When the reaction Al(hfac)* → Al* + hfac* on Al-terminated θ-CuAl2(001) precovered with 8.2 F per nm² (1.83 nm² cell, hfac: hexafluoroacetylacetonate) is calculated with harmonic transition-state theory on RPBE//rev-vdW-DF2 (remark: the surface itself rearranges; the barrier may be too high, as the path starts above the reactants' lowest state; the layer rearranges into a higher form than its reference, and a lower one may exist; may include a further rebuilding of the surface), the base-10 logarithm of the forward reaction rate constant in s⁻¹ at 200 °C is -8.5, the base-10 logarithm of the forward reaction rate constant in s⁻¹ at 300 °C is -4.8 and the base-10 logarithm of the forward reaction rate constant in s⁻¹ at 400 °C is -2.3.
We ran rev-vdW-DF2 on the band of the antisymmetric Mo-N stretch of NH bonded to three Mo (the higher in wavenumber of 2 such; one mode per cell) at the reacting site after the step NH2* → NH* + H* (earlier: NH2 is adsorbed alone) on Mo(110) (clean) (1.1 nm² cell) (remark: the product may have lower forms) and found that its average length of the stretching bonds is 2.099 Å.
When the reaction Se-Se + H2 → Se-H + H-Se of one molecule with one Se-Se bond in amorphous As2Se3 (at one 2.36 Å bond picked as typical, with the attacked Se bonded to 1 Se and 1 As, and the leaving Se to 1 Se and 1 As at an angle of 108° to the bond) is calculated with PBE0-D3(BJ) on r2SCAN+rVV10 geometries (remark: a learned potential made the glass), the calculated band gap at Γ of the host cell before the molecule is added is 2.72 eV, the calculated zone-centre energy gap of the cell before the neighbouring molecule reacts is 2.69 eV, the calculated band gap E_g at Γ for the transition structure is 2.42 eV and the calculated cell bandgap at the Γ point after the reaction is 2.64 eV.
We ran rev-vdW-DF2 on the band of the symmetric Ru-C stretch of CH bonded to two C and Ru (one mode per cell) at the reacting site after the step RuCp2 → Ru(C5H5)* + C5H5* on bare Al(111) (1.1 nm² cell) (remark: the product may have lower forms) and found that its average length of the stretching bonds is 2.264 Å.
When an O atom (bonded to 1 In and 2 Ga; 2.58 Å from the defect) at interstitial H (charge -1; as H on metal; nearest metals Ga at 1.7 Å, In at 1.9 Å, In at 2.9 Å, In at 3.2 Å and Ga at 3.6 Å) in amorphous In-Ga oxide (In:Ga = 2:1) is calculated with r2SCAN meta-GGA (remark: such values missed their lab check; a learned potential made the glass; usually not the lowest form at this charge), the electric quadrupole coupling constant C_Q of the O-17 nucleus is 5.49 MHz and the EFG tensor asymmetry is 0.41.
When Co_2 on bare Si(100)-p(2×2) with tilted (buckled) dimers (lowest form found, unreacted with the surface) is calculated with r2SCAN+rVV10 (remark: this method missed its lab check; an atom lies within the surface; the lowest form lies wholly beneath the top layer; rests on an intact structure that is metastable against reacting with the surface; the flat form isn't level), the per-atom atomisation energy of the adsorbed cluster into gas-phase atoms, leaving the clean slab is 3.84 eV.
When a surface Co atom (bonded to 7 Si, and to Ga of the adsorbate; 0.5 Å below the adsorbate-free surface's top heavy atom) beside intact adsorbed GaCl3 on bare CoSi2(111), ending in a Si-Co-Si trilayer (coverage 0.91 per nm²) is calculated with PBEsol ΔSCF on r2SCAN+rVV10 geometries (remark: its lab check passed, but had no case like this; partly dissociated, with a bond stretched by over 18%; its calibration, in a metal, may not carry over; at best metastable, as a reacted form is lower), the Co 2p3/2 BE (vs. E_F, one-point calibration to experiment) is 778.69 eV.
We ran LC-ωPBE-D3(BJ)/SMD//B3LYP-D4 on the aqueous etch step in which water breaks the Si-O bond of the Al-silicate cluster SiF3-OAl(OH)2(H2O) with the aid of H3PO4 (3 further explicit waters, etchant at 1 mol/L, associative path) (remark: this method missed its lab check; includes the metal's uptake of water; the metal may hold too few waters; forms with a further bridge, which can be much lower, were left out) and found that its complexation free energy at 25 °C (reactant complex minus separated reactants) is -39.1 kJ/mol, its G_rel of the Si–O bond-forming, H-transfer transition state TS1 (25 °C, zero at separated reactants) is -6.0 kJ/mol, its G_rel of the 1st intermediate (adduct, T = 25 °C, referenced to separated reactants) is -34.1 kJ/mol, its ΔG(TS2, Si–O formation + H transfer) vs. separated reactants at 25 °C is 7.2 kJ/mol, its free energy of intermediate 2 (an adduct) with respect to the isolated reactants at 25 °C is -31.9 kJ/mol and its relative Gibbs energy of intermediate 3 (adduct, 25 °C, separated reactants = 0) is -29.5 kJ/mol.
When a Ga atom (bonded to 4 O at 1.82 to 1.89 Å) (the 5th highest in coupling of 5 such) in amorphous In-Ga-O with In:Ga = 1:5 (defect-free, quenched sample 6) is calculated with r2SCAN with semicore states (remark: such values missed their lab check; a learned potential made the glass), the ⁷¹Ga NMR quadrupolar coupling parameter C_Q is -19.5 MHz.
When the point defect Tc_Ge in rutile GeO2 (P42/mnm) (in its lowest form at each charge) is calculated with DD-r2SCAN (remark: not checked against measurements), the relaxation volume (charge state +2, electron reservoir at the VBM) is 5.0 Å3 and the Ω_rel for q = +2 with E_F at the conduction-band minimum is 21.7 Å3.
We ran r2SCAN molecular dynamics on a recoiling O atom in HfO2 (monoclinic baddeleyite structure, axes a < b < c, β = 99°, bonded to 3 Hf, 192-atom cell at 0 K, kicked about 3° off [010], 40° from pointing at a bonded neighbour, on a line that passes 1.2 Å from the O atom 2.5 Å ahead, one trajectory after a recoil of 22.6 eV) and found that its potential energy increase ΔU with respect to the ideal lattice after 2.73 fs is 1.76 eV, its potential energy increase ΔU with respect to the ideal lattice after 4.1 fs is 3.92 eV, its potential energy increase ΔU with respect to the ideal lattice after 5.5 fs is 6.25 eV, its potential energy increase ΔU with respect to the ideal lattice after 8.56 fs is 7.56 eV, its potential energy increase ΔU with respect to the ideal lattice after 12.8 fs is 7.68 eV and its potential energy increase ΔU with respect to the ideal lattice after 19.09 fs is 10.14 eV.
When the band of the Co-C stretch of CH bonded to two C and Co (mixed with the skeletal bend at CH bonded to two C and Co; one mode per cell) at the reacting site after the step CoCp(CO)2 → Co(C5H5)(CO)* + CO* on Ru(0001) (clean) (1.0 nm² cell) is calculated with rev-vdW-DF2 (remark: such values missed their lab check in r2SCAN+rVV10; the product may have lower forms), the wave number (harmonic) is 345 cm-1.
We ran optB88-vdW//rev-vdW-DF2 on the reaction HCOOH* → CHOH* + O* on Ir(211) precovered with 1.6 (MeCp) per nm² (1.82 nm² cell) (remark: the same calculation in rev-vdW-DF2 missed its lab check on clean surfaces' barriers) and found that its barrier height from the adsorbed reactant to the transition state is 0.56 eV and its reverse activation barrier from the separately adsorbed products is 1.20 eV.
When the water-solvated [Mn(C2H3O2)2(H2O)3] complex (octahedral, sextet, ligand bound by 3 carboxyl O; ligand, in any protonation state: acetate) is calculated with ωB97M-V/SMD//B3LYP-D4 with 12 explicit outer waters (remark: a structure keeps a stray imaginary mode), the total charge on the outer waters from IAO population analysis is -0.02 e.
When the etch step (*O)SiF3 + CHF3(g) → *OCHF2 + SiF4(g) (CHF3 breaking the last Si-O back bond; once the site has reacted with 2 HF) on a-SiO2 with a surface fluorine concentration of 4.1 at./nm² (at the Si that starts bonded to F at 1.56, F at 1.57, F at 1.57 and O at 1.60 Å, whose 1.60 Å bond breaks, 1.45 nm² cell) is calculated with r2SCAN+rVV10 (remark: one patch of a glass that a learned potential made; one site of one small amorphous model; the surface is metastable, as it has a lower form), the length of the newly formed O–C bond in the product is 1.36 Å.
When a single Mo adatom on one layer of pseudomorphic Ir on Cu(111) is calculated with transition-state theory on PBEsol (remark: not checked against measurements; the added element's arrangement is assumed; the prefactor is assumed, and may be tenfold off), the per-path rate constant for adatom exchange with a surface atom at 25 °C is 4.6e-07 s⁻¹, the per-path rate constant for adatom exchange with a surface atom at 100 °C is 0.0040 s⁻¹, the per-path rate constant for adatom exchange with a surface atom at 250 °C is 140 s⁻¹ and the per-path rate constant for adatom exchange with a surface atom at 400 °C is 47000 s⁻¹.
We ran RPBE on r2SCAN geometries on vacancy-mediated migration of Hf in Ni2Al3 (P-3m1) (on Al's site, paired with a vacancy of Al) (remark: not checked against measurements; an upper bound; activation energies built on it missed their lab check) and found that its barrier to migration parallel to the (001) plane is 1.13 eV, its upper bound on the 3D migration barrier is 1.43 eV and its maximum saddle-point energy of the dopant-moving jumps, with the lowest dopant–vacancy pair as zero is 0.52 eV.
We ran r2SCAN meta-GGA on BAs (F-43m) (in compression along [100], other stresses relaxed) and found that its change in volume when compressed to 12% strain is -5.9 %, its change in volume when compressed to 14% strain is -6.6 %, its change in volume when compressed to 16% strain is -7.2 %, its change in volume when compressed to 18% strain is -7.8 %, its change in volume when compressed to 20% strain is -8.4 % and its change in volume when compressed to 22% strain is -8.9 %.
In experiments on CdS (P63mc), the defect level below the conduction band is 0.0286 eV (for Li, interstitial donor) and the defect level below the conduction band is 28 meV (for Li, donor, interstitial). We ran r2SCAN+rVV10 with HSE06 band edges + a hydrogenic model with r2SCAN's band mass on interstitial Li in wurtzite CdS (P63mc) (remark: a lower state may be missing) and found that its (0/+) thermodynamic transition level above the valence band edge is 2.20 eV and its (0/+) thermodynamic transition level below the conduction band edge is 0.03 eV.
We ran ωB97M-V//ωB97X-D3(BJ) on cleavage of the Fe(CO)3(N2)–CO bond in gas-phase Fe(CO)4(N2) (remark: not checked against measurements; the double hybrid and the other functionals disagree) and found that its BDE at 0 K is 1.05 eV.
When the gas-phase dissociative ionization e⁻ + TeCl(NEt2) → TeCl⁺ + NEt2 + 2 e⁻ is calculated with B2GP-PLYP-D3(BJ)//ωB97X-D3(BJ) (remark: not checked against measurements), the thermochemical threshold at 0 K is 10.83 eV.
We ran optB86b-vdW on r2SCAN geometries on Pd migration by the vacancy mechanism in ZrSi2 (Cmcm) (on Si's site, paired with a vacancy of Si, axes c < a < b) (remark: the same calculation in r2SCAN missed its lab check) and found that its activation energy of diffusion at a fixed vacancy concentration is 1.57 eV.
We ran r2SCAN on HSE06 geometries on Y_Zr-La_Zr in baddeleyite (ZrO2) (charge -1, spin 1/2, about C1 symmetry, nucleus: Zr with 7 O at 2.04 to 2.34 Å, 4.02 Å from the atom with the most spin) (remark: this charge is never the stable one) and found that its quadrupolar coupling constant of ⁹¹Zr is 29.4 MHz and its net unpaired spin inside the atomic Voronoi polyhedron is 0.006 electrons.
When Mg on Ga's site in ZnInGaO4 (R3m) (ordered model, charge -1, no free-carrier scattering, 1e20 defects/cm³) is calculated with PBEsol (partly with r2SCAN force constants) + T-matrix and Boltzmann transport (remark: the same calculation in r2SCAN missed its lab check on dopants that give free carriers; the real, disordered material conducts heat much less well), the ⟨τ_ph-def⁻¹⟩ at 1.5 THz (mass difference only) is 0.23 ns⁻¹.
When the surface reaction Al(C2H5)(ads) + H(ads) → Al(ads) + C2H6(ads) on Al/Ru-terminated RuAl(110) is calculated with optB88-vdW//rev-vdW-DF2 (remark: the same calculation in rev-vdW-DF2 missed its lab check), the transition-state energy relative to the separately adsorbed reactants is 1.69 eV.
We ran HSE06 on r2SCAN geometries on an O atom (bonded to 3 In; 2.62 Å from the defect) at interstitial H (charge -1; as H on metal; nearest metals In at 1.7 Å, In at 2.0 Å, In at 3.1 Å, In at 3.5 Å and Ga at 3.7 Å) in amorphous oxide with a metal composition of In:Ga:Zn = 10:1:1 (remark: such values missed their lab check; a learned potential made the glass; usually not the lowest form at this charge) and found that its electric quadrupole coupling constant C_Q of the O-17 nucleus is 3.65 MHz.
When an O atom (bonded to 1 Ga and 3 Zn; 3.77 Å from the defect) at an O vacancy (charge 0; the missing O was bonded to 4 Zn; nearest metals Zn at 1.6 Å, Zn at 1.7 Å, Zn at 1.9 Å, Zn at 2.4 Å and Zn at 3.1 Å) in amorphous Ga-Zn-O with Ga:Zn = 1:5 is calculated with HSE06 on r2SCAN geometries (remark: such values missed their lab check; a learned potential made the glass), the electric quadrupole coupling constant C_Q of the O-17 nucleus is -2.93 MHz.
We ran RPBE//rev-vdW-DF2 on N2O on PF3-precovered Rh(111) (3.0 PF3/nm²) (1.01 nm² cell) (remark: the same calculation in rev-vdW-DF2 missed its lab check on clean surfaces) and found that its binding energy to the surface (negative if bound) is -0.01 eV and its coverage-induced change in adsorption energy from the clean surface (positive if weaker) is -0.24 eV.
We ran r2SCAN with HSE06 band edges on the point defect Ru_Al in Al8SbAs7 (F-43m) (an ordered alloy, on the 16e site with 3 As + 1 Sb neighbours at a mean 2.49 Å, with the pure elements as reservoirs) (remark: not checked against measurements) and found that its ΔH_f (E_F = E_VBM + E_g/2) is 2.61 eV and its favoured charge state with the Fermi energy at the middle of the band gap is 1 e.
We ran LAK ΔSCF on r2SCAN geometries on an In atom (with a share of the trapped electrons; neighbours O at 2.07, 2.16, 2.26, 2.37 and 2.39 Å; nearest metal In at 2.94 Å; 6.71 Å from the defect) at an O vacancy holding one H (charge -1; as H on metal; the missing O was bonded to 3 In and 1 Zn; nearest metals In at 1.8 Å, In at 2.3 Å, Zn at 2.7 Å, In at 3.7 Å and In at 3.8 Å) in amorphous In-Zn-O with In:Zn = 2:1 (remark: not checked against measurements; a learned potential made the glass; it may ionize in a larger cell; metals trap two of the electrons, and in HSE06 such forms are almost never as stable as charge +1; without the cell's charged background, about 0.2 eV higher per unit of positive charge) and found that its XPS chemical shift ΔE_b of the In 3d level relative to its mean in the defect-free film is -0.50 eV.
When one S atom captured by the C monovacancy in TaC (Fm-3m) (S next to 6 Ta and 12 C, including the vacancy's formation, S taken from H2S with release of H2, removed C referred to the pure element) is calculated with r2SCAN+rVV10 on rescaled r2SCAN geometries (remark: not checked against measurements), the solution energy without ZPE correction is 1.68 eV and the energy of dissolution (r2SCAN ZPVE included) is 1.61 eV.
When the etch step (*Ge)GeI3 + H(g) → *Ge• + GeHI3(g) (H• breaking the last Ge-Ge back bond) on Ge(111), with one H on each top Ge atom (1.25 nm² cell) is calculated with HSE06-D3(BJ)//r2SCAN+rVV10 (remark: not checked against measurements; other bonds change too), the net energy change from isolated reactants to isolated products is -0.11 eV, the energy of the adsorbed products relative to the separated reactants is -0.90 eV and the E_des of the gaseous product is 0.79 eV.